{"formula": "Ru(CH3C(O)CHC(CH2)O)(acac)(CO)2 adsorbed on Ru(0001)", "case": "acac: acetylacetonate", "xc": "rev-vdW-DF2", "shortest bond from adsorbate Ru to surface Ru [Å]": 2.55, "shortest bond from adsorbate C to surface Ru [Å]": 2.00, "shortest bond from adsorbate O to surface Ru [Å]": 2.07, "shortest bond from adsorbate H to surface Ru [Å]": 2.00, "longest C-C bond length within the adsorbate [Å]": 1.51, "longest Ru-O bond length within the adsorbate [Å]": 2.22}